slab model of the monoclinic Hf0.5Zr0.5O2 (111) surface (P21/c, free-standing, 5 cation layers), Hf/Zr/Hf/Zr plane sequence, 1 O replaced per side per 49 Å² cell, with 2 F for every O removed by one-shot HSE06 on r²SCAN+rVV10 orbitals and geometries (remark: this method missed its lab check; the k-mesh can miss a band edge) → bulk-referenced IP of the surface with the higher vacuum energy 8.71 eV, IP (bulk VBM, lower-vacuum-level side) 8.69 eV